Simulation summary

* TiCpCl adsorbed on Si/Ti-terminated Ti5Si3(0001): rev-vdW-DF2 (remark: the program warned about an electronic state) adsorbate net charge from Bader charge analysis -0.65 e, adsorption-induced work function change at a coverage of one adsorbate per 1.44 nm² -0.34 eV, highest adsorbate normal-mode frequency (harmonic approximation) 3111 cm⁻¹
* C₂H₄ on clean Ni(111), coverage 1.20 per nm², intact: r²SCAN+rVV10 Q_Bader(adsorbate), net -0.30 e, Φ(with adsorbate) − Φ(without adsorbate) -0.61 eV, absolute Hirshfeld spin moment of the adsorbate 0.01 μ_B
* SiH₃SiHSiH₃* on Mo₃Si(110) (Si-terminated) with 8.9 Cl per nm² pre-adsorbed, 1.35 nm² cell: rev-vdW-DF2 (remark: the layer rearranges into a higher form than its reference, and a lower one may exist) adsorbate net charge from Bader charge analysis 0.12 e, change in surface work function after adsorption -0.52 eV, highest adsorbate normal-mode frequency (harmonic approximation) 2212 cm⁻¹
* Al(CH₃)₂ on Al/Ni-terminated NiAl(110) with 1.2 iPr-dad nm⁻² preadsorbed, 1.64 nm² cell, iPr-dad: 1,4-diisopropyl-1,4-diazabutadiene: rev-vdW-DF2 adsorbate net charge from Bader charge analysis 0.43 e, change in surface work function after adsorption 0.10 eV, highest adsorbate normal-mode frequency (harmonic approximation) 2996 cm⁻¹
* AlH(CH₃)₂ adsorbed on Al-terminated γ-TiAl(110) precovered with 17.5 F per nm², 1.37 nm² cell: rev-vdW-DF2 (remark: the surface itself rearranges; an adsorbed state may be short-lived; it may split as it lands; the layer has a lower arrangement that the search missed; the search may have missed a lower arrangement of the layer; may include a further rebuilding of the surface) adsorbate net charge from Bader charge analysis 0.13 e, change in surface work function after adsorption -0.54 eV, highest adsorbate normal-mode frequency (harmonic approximation) 3015 cm⁻¹
* CoCp2 adsorbed on a free monolayer of WS2, coverage 0.72 per nm², intact: r²SCAN+rVV10 (remark: the gap nearly closes, so it's sensitive to the cell and method) Q_Bader(adsorbate), net 0.16 e, E_vac(after adsorption) − E_vac(before adsorption) -0.68 eV, absolute Hirshfeld spin moment of the adsorbate 0.81 μ_B
* Ru(dmpd)2 adsorbed on Ru(10-15) precovered with 5.9 CO per nm², 1.69 nm² cell, dmpd: 2,4-dimethylpentadienyl: rev-vdW-DF2 adsorbate net charge from Bader charge analysis -0.18 e, change in surface work function after adsorption -1.53 eV, highest adsorbate normal-mode frequency (harmonic approximation) 3070 cm⁻¹
* Al(CH3)2Cl adsorbed on Al/Sc-terminated Al3Sc(111) precovered with 2.5 acac per nm², 2.03 nm² cell, acac: acetylacetonate: rev-vdW-DF2 adsorbate net charge from Bader charge analysis -0.32 e, change in surface work function after adsorption -0.07 eV, highest adsorbate normal-mode frequency (harmonic approximation) 3042 cm⁻¹
* OH adsorbed on Rh(211) precovered with 1.7 acac per nm², 1.78 nm² cell, acac: acetylacetonate: rev-vdW-DF2 adsorbate net charge from Bader charge analysis -0.41 e, change in surface work function after adsorption -0.02 eV, highest adsorbate normal-mode frequency (harmonic approximation) 3354 cm⁻¹
* CH₂C(CH₂)NH on the mixed hafnium/nitrogen-terminated HfN (100) surface: rev-vdW-DF2 adsorbate net charge from Bader charge analysis -1.24 e, adsorption-induced work function change at a coverage of one adsorbate per 1.03 nm² 0.47 eV, highest adsorbate normal-mode frequency (harmonic approximation) 3314 cm⁻¹
* SiH₄ adsorbed on silicon-terminated IrSi(011) (lattice axes b < a < c) with a precoverage of 8.9 Cl per nm², 1.57 nm² cell: rev-vdW-DF2 adsorbate net charge from Bader charge analysis 0.01 e, change in surface work function after adsorption 0.00 eV, highest adsorbate normal-mode frequency (harmonic approximation) 2180 cm⁻¹
* O-precovered Mo(110) (8.0 O per nm²) with adsorbed CH₂OH, 1.12 nm² cell: rev-vdW-DF2 adsorbate net charge from Bader charge analysis -0.36 e, change in surface work function after adsorption -0.59 eV, highest adsorbate normal-mode frequency (harmonic approximation) 3627 cm⁻¹